Simulation summary

BaSrGaNbO6 (R-3m), (2+2) SL by r2SCAN -> formation energy from the elements -3.00 eV per atom
LiMgYAg (I-4m2), (3+3) SL by r2SCAN -> DOS within ~0.4 eV of EF 0.751 states/eV per atom
Sr2FeCuO4 (C2/m), (2+2) SL by r2SCAN (remark: not the ground state) -> largest local spin magnetic moment μ_spin 2.592 μB
Au2MnRhS4 (P2), (1+1) SL by PBEsol -> formation energy from the elements -0.37 eV per atom
BiNbO4 (Cmc2_1) by r2SCAN+rVV10 -> absorption edge at α = 10 μm⁻¹ 3.643 eV, reflectance at 589 nm 20.16 %, 589 nm refractive index 2.630, imaginary part of the refractive index at 589 nm 0.000, 193 nm refractive index 2.039, imaginary part of the refractive index at 193 nm 1.707
Zn2VSe4 (I-4) by r2SCAN -> formation energy from the elements -0.69 eV per atom
TaPtSe4 (P-3m1), (1+1) SL by r2SCAN+D3(BJ) -> ρ 8.605 g/cm³, average nearest-neighbor distance 2.551 Å, lattice parameter a 3.605 Å, lattice parameter c 11.86 Å, avg. distance from Pt to its 6 NNs 2.489 Å, avg. distance from Ta to its 6 NNs 2.613 Å
Hf2Zr2FeCoNi2 (Amm2), 2 + 2 superlattice by r2SCAN+rVV10 -> volume 15.8 Å3/atom
LaZr2Si (Cmcm) by HSE06 -> theoretical electronic band gap 0.00 eV
HfZrNi2Si4 (P4mm) by MACE-MPA-0 (machine-learned potential) -> formation energy from the elements -0.68 eV per atom
LaPdGe2Si (I4mm) by SCAN -> theoretical electronic band gap 0.00 eV
Nb3S (Pm-3n) by r2SCAN+SOC -> formation energy from the elements -0.25 eV per atom